Calculated properties

O_i near the a-Al2O3/a-InGaZnO4 interface, depth of 5.0 Å in amorphous Al2O3 from interface 2, 1 O neighbor(s) in charge state +2, 3 Al neighbor(s) in charge state -2 by DFT-HSE06 (remark: one site in one model; its depth differs with its charge; this method missed its lab check) -> Fermi contact coupling of 17O at the atom carrying the most spin, charge state +1 -55.8 MHz
thermal ALD of MoSi2 by sequential MoBr4, then SiCl4, then H2 exposures on Mo/Si-terminated tetragonal-phase MoSi2(110), doses: 10 Pa for 2 s then 100 Pa for 10 s then 100 Pa for 10 s, with 5 s purges by a mean-field microkinetic model on optB88-vdW//rev-vdW-DF2 (worse than guessing on published processes) (remark: this model missed its lab check; growth from the precursor alone may be false; no growth of MoSi2; that may be false, as this functional puts deposition too far uphill) -> net growth per cycle (GPC) of Mo at 100 °C 0.0071 atoms/nm², net growth per cycle (GPC) of Si at 100 °C 0.00 atoms/nm²
gaseous GeFCl, name: chlorofluorogermylene by binary-encounter-Bethe (BEB) theory on G0W0 levels//ωB97X-D3(BJ) (remark: not checked against measurements) -> peak position of the electron-impact ionization cross section 75 eV
gaseous CoEt(CO)4, name: tetracarbonyl(ethyl)cobalt by ωB97X-D3(BJ) -> smallest cobalt–carbon internuclear separation (central atom to ligand) 1.809 Å, longest Co–C distance from the central atom to a ligand 2.056 Å, smallest angle subtended at cobalt by two bonded carbon atoms 84 deg, widest angle at cobalt between two Co–C bonds 180 deg
monoclinic gallium sesquioxide, As substitutional on Ga (As_Ga), charge +1, spin 1/2, on the Ga site with 4 O at a mean 1.84 Å, about Cs symmetry, nucleus: O with 1 As at 1.77 Å and 2 Ga at 1.90 to 2.11 Å, 1.77 Å from the atom with the most spin, mean of 2 alike by DFT-HSE06 (remark: this charge is never the stable one) -> isotropic ¹⁷O hyperfine constant A_iso -51.6 MHz, anisotropic part b of the ¹⁷O hyperfine interaction (A∥ = a_iso + 2b) -9.89 MHz, ¹⁷O C_Q 7.89 MHz, quadrupolar asymmetry parameter η_Q 0.79, site spin magnetisation (Voronoi-cell integration) 0.055 electrons, s contribution to the site's PAW-sphere spin magnetisation 0.006 electrons
non-crystalline In-Zn oxide of metal composition In:Zn = 1:3, Zn atom (bonded to 5 O; to 4 O without the defect; 3.96 Å from the defect) at an O vacancy holding two H (charge +2; as one H on metal and a hydroxyl; the missing O was bonded to 1 In and 3 Zn; nearest metals In at 1.9 Å, Zn at 2.2 Å, Zn at 2.2 Å, Zn at 2.3 Å and In at 3.3 Å) by HSE06 on r2SCAN geometries (remark: such values missed their lab check; a learned potential made the glass) -> zinc-67 quadrupolar coupling C_Q -20.7 MHz
clean Ir(111), ordered monolayer of the alcohol C8H18O (R-OH → RO* + ½ H2, R = octyl), coverage 3.93 molecules nm⁻², 1 per surface cell by r2SCAN+rVV10 on rev-vdW-DF2 geometries (remark: not checked against measurements) -> surface work function prior to functionalisation 5.64 eV
zirconium disilicide (Cmcm), solute Cu atoms, rich limits from the elemental reference phases or the onset of spontaneous vacancy formation, neglecting secondary compound phases by RPBE on r2SCAN geometries (remark: the same calculation in r2SCAN missed its lab check) -> Q (V_Zr mechanism, equilibrium, Zr-rich, from the most stable site) 10.12 eV, Zr-rich equilibrium activation enthalpy of diffusion via V_Si, with its most stable site as the zero of energy 1.30 eV, Si-rich equilibrium activation enthalpy of diffusion via V_Zr, with its most stable site as the zero of energy 5.97 eV, Q (V_Si mechanism, equilibrium, Si-rich, from the most stable site) 2.13 eV
H-terminated Ge(111) (one H per surface Ge atom), gain peak (mostly the antisymmetric deformation of CH3 bonded to N; the higher in wavenumber of 2 such) in the infrared difference spectrum (after less before, reacting groups only, field normal to the surface, 20 cm-1 line width) of the step Ge-H* + Hf(NMe2)4 → Ge-Hf(NMe2)3* + HNMe2, cell covering 1.2 square nanometres by r2SCAN+rVV10 (remark: the product may have lower forms) -> ν̃_harm 1509 1/cm
wolfram (Im-3m), ordered alloy with Hf substituting for 1 of 16 W atoms, W15Hf cell in Pm-3m, no net charge, uniaxial-stress tension in [100], other stress components zero by DFT-r2SCAN -> true tensile stress at 15% strain 31.5 GPa, true tensile stress at 17.5% strain 31.4 GPa, true tensile stress at 20% strain 29.5 GPa
post-reactive complex for Al(CH3)2Cl + SiH2I2 → Al(CH3)ClI + SiH2ICH3 (ligand exchange, gas phase), spin-zero state by ωB97M-V//ωB97X-D3(BJ) (remark: not checked against measurements) -> enthalpy change from the free reactants at 298 K -118.9 kJ mol⁻¹
amorphous indium gallium zinc oxide with an atomic ratio of In:Ga:Zn = 3:2:1, O atom (bonded to 2 In and 2 Ga; to 1 In and 2 Ga without the defect; 3.26 Å from the defect) at an O vacancy holding one H (charge -1; as H on metal; the missing O was bonded to 1 In, 1 Ga and 1 Zn; nearest metals In at 1.9 Å, Ga at 2.0 Å, Zn at 2.4 Å, In at 2.5 Å and Ga at 3.0 Å) by DFT-r2SCAN (remark: not checked against measurements; a learned potential made the glass; it may ionize in a larger cell; metals trap two of the electrons, and in HSE06 such forms are almost never as stable as charge +1; includes a lasting rearrangement of the glass; without the cell's charged background, about 0.2 eV higher per unit of positive charge; with the core hole its sign may differ) -> initial-state O 1s core-level shift (CLS) from the mean O binding energy in the defect-free film 0.15 eV, initial-state O 1s core-level binding energy shift relative to the same atom in the defect-free structure 0.24 eV
α-cristobalite SiO2(101) with 4.9 single silanols per nm², band of the rock of CH3 bonded to Si (mixed with the antisymmetric Si-C stretch of CH3 bonded to Si; the 2nd highest in wavenumber of 3 such; 2 modes per cell) at the reacting site before the step O-SiMe3* + AlMe2(OiPr) → O-AlMe(OiPr)* + SiMe4 (earlier: SiMe3(NMe2) binds at O-H and loses NMe2 as HNMe2), 1.6 nm² cell by rev-vdW-DF2 (remark: not checked against measurements) -> out-of-plane IR intensity per cell 0.2 km/mol
XeF2 adsorbed on bare bixbyite Y2O3(111), coverage 0.52 per nm², intact by r2SCAN+rVV10 (remark: at best metastable, as a reacted form is lower in r2SCAN+rVV10) -> deformation energy of the surface 0.05 eV, adsorbate contribution to the deformation energy 0.01 eV, adsorbate-slab interaction energy, excluding deformation energies -0.58 eV, nonlocal correlation contribution to the adsorption energy (dispersion) -0.19 eV, change in vibrational zero-point energy (ZPE) due to adsorption 0.02 eV, maximum adsorbate vibrational wavenumber (harmonic approximation) 518 1/cm
Ti monomer at an A step (square microfacet) on Zr(0001) by transition-state theory on RPBE with PBEsol's prefactor (remark: the same calculation in r2SCAN+rVV10 missed its lab check on barriers; functionals disagree on its spin; the slab's magnetism may be an artefact) -> interlayer mass-transport rate per path, hopping mechanism, downward, at 25 °C 470 s⁻¹, interlayer mass-transport rate per path, hopping mechanism, downward, at 100 °C 34000 s⁻¹, interlayer mass-transport rate per path, hopping mechanism, downward, at 250 °C 4.5e+06 s⁻¹, interlayer mass-transport rate per path, hopping mechanism, downward, at 400 °C 6.7e+07 s⁻¹
clean Cu(100), reaction N2H4 → NH2* + NH2* (dissociative adsorption), cell cross-section 1.01 nm² parallel to the surface by r2SCAN+rVV10 -> transition-state interatomic distance of the N–N bond broken in the reaction 1.97 Å, minimum possible magnitude of the imaginary frequency at the saddle point 539 1/cm
polar orthorhombic (Pca21) ZrO2 with Er on 6.25% of the cation sites and compensating vacancies on 1.56% of the O sites, (111) layer under equibiaxial strain of -2%, one Zr30Er2O63 special quasi-random cell, domain-wall-free switching through Pbcm with oxygen displaced across the cation layers by r2SCAN+rVV10 (remark: 4f levels left out) -> saddle-point volume per cation site 32.86 Å^3, calculated band gap E_g (at the transition state) 3.5 eV
o-hafnium(IV) oxide (Pca2_1), complex of a C substitutional on O and a N substitutional on O (C_O–N_O), charge 0, spin 1/2, on the O site with 4 Hf at a mean 2.18 Å and the O site with 4 Hf at a mean 2.18 Å, about C1 symmetry, nucleus: N with 1 C at 1.45 Å and 4 Hf at 2.13 to 2.53 Å, part of the defect, 1.45 Å from the atom with the most spin by r2SCAN on HSE06 geometries (remark: the electron may be partly the host's own; in a test radical the isotropic part was over 25% off the all-electron value) -> a_iso(¹⁴N) 8.28 MHz, dipolar hyperfine coupling T of ¹⁴N (A∥ = A_iso + 2T) 7.08 MHz
Zn-doped GaSb (F-43m, 5.5×10²⁰ cm⁻³, 3.12% of Ga sites substituted), neutral dopant repeated periodically, cell clamped at the dopant-free r2SCAN+rVV10 lattice, SO coupling ignored by LAK on r2SCAN geometries (remark: the same calculation in HSE06 missed its lab check) -> rigid-band blue shift of the absorption edge of the undoped host at the same hole density 0.471 eV, rigid-band optical mass of the undoped host at the same hole density 0.325 mₑ, bare plasma energy for the same number of holes in the rigid bands of the undoped host 1.53 eV
an O vacancy with added F near the interface of amorphous Al2O3 on amorphous InGaZn4O7, 0.2 Å into the amorphous Al2O3 from interface 1 by DFT-HSE06 (remark: one site in one model; a nearby site is lower; a lower state of another sort isn't counted; a lower structure may be missing; not checked against measurements) -> energy to release F to an interstitial site 7.0 Å into amorphous InGaZn4O7, Fermi level at the VBM of amorphous InGaZn4O7 1.44 eV
4H-carborundum, complex of a Si vacancy and interstitial F (V_Si–F_i), 4H polytype, charge -3, on the Si site with 4 C at 1.88 to 1.89 Å, atom: C with 3 Si at 1.76 to 1.77 Å, 2.5 Å from the defect by HSE06 ΔSCF on r2SCAN geometries (remark: such values missed their lab check) -> carbon 1s core-electron binding energy minus its value at the same site in the defect-free lattice -3.22 eV, C 1s core-level shift with respect to the site-averaged pristine bulk value -3.24 eV
CH3N(CH)CH2CN(CH)CH3* dissociation to CH3N(C)CH2CN(CH)CH3* + H* at the (0001) surface of cobalt by RPBE//rev-vdW-DF2 (remark: the program warned about an electronic state) -> activation energy from the adsorbed reactant 0.15 eV
an N vacancy with added S near the interface of SiO2 on the polar faces of GaN, 1.3 Å into the GaN from interface 1, the Ga face, (0001), of GaN against SiO2 by TASK (remark: one site in one model; shallow levels aren't counted; the defect moves or rebonds away from this site) -> equilibrium charge state with E_F = E_VBM of GaN 1 e, stable charge state for the Fermi level at the GaN conduction band minimum -1 e
gas-phase dissociative electron attachment e⁻ + WCp(CO) → WCp⁻ + CO by CCSD(T)//ωB97X-D3(BJ) (remark: not checked against measurements; a ground state's spin is unsure) -> thermochemical reaction threshold ΔE(0 K) 1.17 eV
the reaction SiH3CH3* → CH3* + SiH3* on Si-terminated CoSi2(111) precovered with 5.4 CH3 per nm², 1.12 nm² cell by r2SCAN+rVV10//rev-vdW-DF2 (remark: the same calculation in rev-vdW-DF2 missed its lab check on clean surfaces' barriers; the surface itself rearranges) -> activation energy from the adsorbed reactant 1.93 eV, apparent activation energy relative to the gas-phase reactant 1.63 eV
non-crystalline In-Zn oxide of metal composition In:Zn = 1:2, In atom (bonded to 5 O; 3.14 Å from the defect) at interstitial H (charge -1; as a hydroxyl; nearest metals Zn at 2.4 Å, Zn at 2.5 Å, In at 2.9 Å, Zn at 3.0 Å and In at 3.1 Å) by DFT-r2SCAN (remark: not checked against measurements; a learned potential made the glass; it may ionize in a larger cell; metals trap two of the electrons, and in HSE06 such forms are almost never as stable as charge +1; includes a lasting rearrangement of the glass; without the cell's charged background, about 0.2 eV higher per unit of positive charge; with the core hole its sign may differ) -> initial-state In 1s core-level shift (CLS) from the mean In binding energy in the defect-free film 0.12 eV, initial-state In 1s core-level binding energy shift relative to the same atom in the defect-free structure -0.11 eV
ordered Ga0.875Al0.125As (F-43m), Cu substitutional on Al (Cu_Al), ordered phase of the alloy by DFT-HSE06 (remark: spin-orbit coupling matters here, and is left out; may be too deep; less sure for a partly filled d or f shell; this method missed its lab check) -> E(0/-) - E_VBM 0.19 eV, E_CBM - E(0/-) 1.30 eV, E(-/2-) - E_VBM 0.68 eV, E_CBM - E(-/2-) 0.80 eV
V_O in a-In-Si-O (In:Si = 14:1), average over sites, Fermi energy at the conduction band bottom, with respect to ½O2 by DFT-HSE06 (remark: a learned potential made the glass; not checked against measurements; some of its traps are shallow in r2SCAN, and may ionise in a larger cell) -> formation energy at charge 0 3.37 eV
aniline adsorbed on GaN(0001), with H on three in four of the top Ga atoms, coverage 0.95 per nm², intact by RPBE-D3//r2SCAN+rVV10 (remark: not checked against measurements; the slab has an unscreened polarization field; a bond of the surface opens) -> adsorption energy (negative if bound) -1.66 eV
non-crystalline In-Zn oxide of metal composition In:Zn = 1:1, O atom (bonded to 2 In and 3 Zn; 3.18 Å from the defect) at an O vacancy with one H 2.2 Å away (charge -1; as H on metal; the missing O was bonded to 2 In and 1 Zn; the metals nearest to the vacant site are In at 1.6 Å, In at 1.8 Å, Zn at 2.3 Å, In at 3.2 Å and In at 3.3 Å) by DFT-r2SCAN (remark: such values missed their lab check; a learned potential made the glass; the structure isn't a minimum in HSE06; it may ionize in a larger cell; metals trap two of the electrons, and in HSE06 such forms are almost never as stable as charge +1) -> ¹⁷O quadrupole coupling C_Q (eQV_zz/h) -1.95 MHz, η_Q 0.86
dipalladium silicide (P-62m), boron trapped by the palladium vacancy, symmetry-distinct Pd site of lowest energy, 2 B–Si and 4 B–Pd contacts, vacancy creation included, B via conversion of B2H6 to H2, elemental Pd reservoir by r2SCAN+rVV10 on rescaled r2SCAN geometries (remark: not checked against measurements; a site further from the vacancy may bind it more) -> solution energy without ZPE correction 2.77 eV, energy of solution corrected for zero-point vibrations using r2SCAN frequencies 2.42 eV
the first transition state in the aqueous cleavage of the Si-O bond of SiF3-OHf(OH)3 (a cluster model of a silicate of Hf) by water (helped by H3PO4), 3 further explicit waters, etchant at 1 mol/L, associative path; at this point: Si-O forms and 2 H transfers by ωB97M-V/SMD//B3LYP-D4 -> Si(central)–O(leaving) Wiberg index 0.79, charge of the central Si in Knizia's intrinsic atomic orbital scheme 2.00 e, IAO charge on the leaving O -0.96 e, Wiberg bond order of the Si–O bond being formed 0.42